First-principles data

the InxGa1−xAs (x = 0.75)–In0.625Al0.3125Ga0.0625As heterointerface, pseudomorphic on InP(001) was studied in HSE06+SOC, where its band offset CBM(second layer) − CBM(first layer) equals 0.387 eV, its band offset VBM(first layer) − VBM(second layer) equals 0.195 eV, its calculated Eg(first layer) equals 0.448 eV and its calculated Eg(second layer) equals 1.03 eV.
P42/mnm RuO2(100) on I41/amd ZrSiO4(110), fit 2 was studied in r²SCAN+rVV10, where its shortest interatomic distance across the interface equals 2.03 angstrom and its dipole potential step across the interface equals -0.339 eV.
Within r²SCAN, Pd3Al on HfO2 (remark: a learned potential made the glass) is found to have a Φm of the separated electrode of 4.55 eV and a work of adhesion Wad for rigid separation of 1.18 J/m2.
V deposited on ZnS(110) was studied in r²SCAN, where its interfacial energy γ equals 0.101 J/m2.
Within r²SCAN+rVV10, Fm-3m BaF2(110) on Fm-3m PbSe(110), fit 3 is found to have a W_sep of 0.387 J/m2, a shortest interatomic distance across the interface of 2.40 angstrom and a dipole potential step across the interface of -1.25 eV.
1L-PtTe2 supported on Cu3Au(111) was studied in r²SCAN+rVV10 with HSE06 band edges (remark: this method failed a lab check: a barrier's change between two contacts, against spectra), where its n-type Schottky barrier equals 0.776 eV and its p-type Schottky barrier equals -0.125 eV.
Within r²SCAN+rVV10, a δ-NbN(100)/TaC(100) stack is found to have a W_sep of 3.56 J/m2, a shortest interatomic distance across the interface of 2.20 angstrom and a contact potential Vc of -0.361 eV.
Within r²SCAN+rVV10, a MgO(100)/Cu2HgSiTe4(001) stack is found to have a W_sep of 0.551 J/m2, a shortest interatomic distance across the interface of 2.02 angstrom and a dipole potential step across the interface of -1.15 eV.
Fm-3m MgS(100) on F-43m CdS(100) was studied in r²SCAN+rVV10, where its W_sep equals 0.441 J/m2, its shortest interatomic distance across the interface equals 2.65 angstrom and its dipole potential step across the interface equals -0.623 eV.
a triclinic HfZrO4(001) [baddeleyite (001)]/Cu3NbS4(110) stack was studied in r²SCAN+rVV10 with HSE06 band edges, where its band offset VBM(film) − VBM(substrate) equals -2.12 eV and its band offset CBM(film) − CBM(substrate) equals 0.674 eV.
Within r²SCAN+rVV10, a TiIr3(110)/CaZrO3(010) stack, coincidence cell 2 is found to have a shortest interatomic distance across the interface of 1.91 angstrom and a dipole potential step across the interface of 0.898 eV.
Fm-3m CaS(100) on Fm-3m TbN(100) was studied in r²SCAN+rVV10 with HSE06 band edges (remark: 4f levels left out), where its band offset VBM(film) − VBM(substrate) equals -1.61 eV and its band offset CBM(film) − CBM(substrate) equals 1.06 eV.
ZnMnO2 (Pna21) was studied in HSE06, where its calculated energy gap equals 2.17 eV.
a GaSb(110)/Y3Al5O12(110) stack was studied in r²SCAN+rVV10, where its shortest interatomic distance across the interface equals 1.92 angstrom.
a LaOBr(001)/PbBrF(001) stack was studied in r²SCAN+rVV10, where its W_sep equals 0.466 J/m2, its shortest interatomic distance across the interface equals 3.37 angstrom and its dipole potential step across the interface equals 0.0305 eV.
Al0.4375Ga0.5625N/AlN on GaN(0001) was studied in HSE06+SOC (remark: this method failed a lab check: barrier for holes), where its band offset VBM(first layer) − VBM(second layer) equals 0.214 eV.
Within HSE06+SOC, In0.375Ga0.625As0.75P0.25/AlAs on GaAs(001) is found to have a band offset CBM(second layer) − CBM(first layer) of 0.304 eV, a band offset VBM(first layer) − VBM(second layer) of 0.570 eV, a calculated Eg(first layer) of 1.10 eV and a calculated Eg(second layer) of 1.97 eV.
the InxGa1−xP (x = 0.3125)–HgxZn1−xSe (x = 0.25) heterointerface, pseudomorphic on Ge(110) was studied in HSE06+SOC (remark: this method failed a lab check: barrier for electrons), where its band offset CBM(second layer) − CBM(first layer) equals -0.623 eV.
V2SiO4 (#227) was studied in r²SCAN, where its cell volume per atom equals 9.9 Å3/atom.
Within r²SCAN+rVV10, a NbC(100)/tetragonal YSi2(001) stack is found to have a W_sep of 1.51 J/m2, a shortest interatomic distance across the interface of 1.85 angstrom and a contact potential Vc of -0.904 eV.
Within r²SCAN+rVV10 with HSE06 band edges, Pnma YAlO3(001) on Pnma NdGaO3(100) (remark: 4f levels left out) is found to have a band offset VBM(film) − VBM(substrate) of -0.0175 eV and a band offset CBM(film) − CBM(substrate) of 1.66 eV.
Within r²SCAN with HSE06 band edges, C49-TiSi2 deposited on Si(111) is found to have an n-type Schottky barrier of 0.467 eV and a p-type Schottky barrier of 0.652 eV.
a SrF2(110)/AlF3(10-14) stack, coincidence cell 3 was studied in r²SCAN+rVV10 with HSE06 band edges, where its band offset VBM(film) − VBM(substrate) equals 2.76 eV and its band offset CBM(film) − CBM(substrate) equals 1.09 eV.
Within r²SCAN+rVV10 with HSE06 band edges, a NaCl(100)/SiO2(001) [P4_12_12] stack is found to have a band offset VBM(film) − VBM(substrate) of 1.58 eV and a band offset CBM(film) − CBM(substrate) of 0.705 eV.